According to HSE06, In$_3$GaAl$_2$As$_6$ [Cm] (+1.2% (001) biaxial strain) has a longest center-to-vertex distance in the Ga coordination polyhedron of 2.511 Å and a (001) out-of-plane strain of -0.957 %.
According to PET-OMat-S (machine-learned potential), Cr$_2$Os [Fd$\bar{3}$m] has a bulk elastic modulus of 280 GPa.
According to MACE-MPA-0 (machine-learned potential), MoRh$_3$Al$_2$ [P4/mmm] (-1.5% uniaxial strain parallel to [001]) has an E$_{strain}$ of 2.176 meV per atom and a uniaxial stress (tension positive) of -3.345 GPa.
At the r2SCAN level, B$_2$PSb [P3m1] shows a θ$_D$^el of 652.1 K.
At the optB86b-vdW level, CdHfSi$_2$O$_7$ [C2] shows a hole effective mass (harmonic mean over directions) of 2.222 m0 and a median of the optical transition energies of 10.33 eV.
At the r2SCAN level, AuMg$_5$Ga$_4$ [R$\bar{3}$m] shows an atomic volume of 19.1 A^3/atom.
At the MACE-MPA-0 (machine-learned potential) level, ZrSnSSe$_3$ [Cm] (remark: doubtful: it includes the strain energy of another functional's geometry) shows an E$_f$ of -0.81 eV per atom.
According to mTASK, Nb [Pm-3n] has a near-Fermi-level density of states (DOS, window half-width ≈ 0.2 eV) of 1.219 states/eV per atom.
At the HSE06 level, LaAu5 [P6/mmm] shows a near-Fermi-level density of states (DOS, window half-width ≈ 0.2 eV) of 0.392 states/eV per atom.
According to PBEsol, Li3ErBi2 [P-3m1] has an atomic volume of 22.1 A^3/atom.
At the HSE06 level, Mg2SnCdSe4 [C2/m] (+0.75% biaxial strain in the (010) plane) shows a theoretical bandgap energy of 0.79 eV.
According to PBEsol+D3, RbGeCl$_3$ [R$\bar{3}$] (remark: doubtful: it includes the strain energy of another functional's geometry) has an E$_f$ of -1.49 eV per atom.
At the PBEsol level, MgLi$_2$SnS$_4$ [I$\bar{4}$2m] shows a bulk elastic modulus of 41 GPa.
At the r2SCAN level, BaPt$_3$Si [P4/nmm] shows a calculated density of 12.59 g/cm3, a nearest-neighbor distance averaged over all atoms of 2.527 Å, a length of lattice vector a of 6.047 Å, a c-axis lattice parameter of 5.415 Å and a mean first-shell distance ⟨R⟩ for the Pt site of 2.416 Å.
At the r2SCAN level, LiMnSbO [Pmma] (on the lattice of LiMnAsO) shows a reflectivity R(λ = 589 nm) of 49.79 %, a n at 589 nm of 3.408, an optical extinction coefficient at a wavelength of 589 nm of 2.779, a n at 193 nm of 1.433 and an optical extinction coefficient at a wavelength of 193 nm of 1.282.
According to r2SCAN, HfTi5C4 [P3m1] (at 16 GPa) has a length of lattice vector a of 3.018 Å, a c-axis lattice parameter of 14.78 Å, a calculated density of 6.635 g/cm3, a nearest-neighbor distance averaged over all atoms of 2.077 Å, a shortest Ti–neighbor distance in the first coordination shell of 2.033 Å and a longest center-to-vertex distance in the Ti coordination polyhedron of 2.163 Å.
According to HSE06, Ca2MnO3 [Immm] has an energy at which optical absorption first reaches 10 per micrometre of 5.991 eV, a reflectivity R(λ = 589 nm) of 10.74 %, a n at 589 nm of 1.975, an optical extinction coefficient at a wavelength of 589 nm of 0.000, a n at 193 nm of 1.742 and an optical extinction coefficient at a wavelength of 193 nm of 1.039.
At the LDA level, YScN$_2$ [C2/m] (ε = -4.5% along [010], all other strain components zero) shows a theoretical bandgap energy of 0.00 eV.
At the HSE06 level, CaPb$_2$Hf$_3$O$_9$ [Cmmm] (at 1.5 GPa) (remark: doubtful: the k-points may have missed a band edge, or a crossing of bands) shows a theoretical bandgap energy of 4.27 eV.
According to HSE06+D3(BJ), C$_3$HClTe$_3$ [P2$_1$/c] (at 6 GPa) (remark: doubtful: the cell isn't fully relaxed) has an effective mass of electrons of 0.66 m0.
At the r2SCAN level, B2 PtAl [Pm$\bar{3}$m] shows an atomic volume of 14.4 A^3/atom.
At the B1WC level, Hf4ZrS6Se4 [P3m1] (at 0.5 GPa) shows a theoretical bandgap energy of 1.33 eV.
According to r2SCAN, Mo$_2$IrGe$_2$ [P4/mbm] (in the Ti$_2$IrGe$_2$ lattice) has a nearest-neighbor distance averaged over all atoms of 2.505 Å and an average nearest-neighbor distance at the 15-coordinate Mo site of 2.982 Å.
According to r2SCAN+rVV10, MgInN [P4/nmm] has a near-Fermi-level density of states (DOS, window half-width ≈ 0.2 eV) of 0.532 states/eV per atom.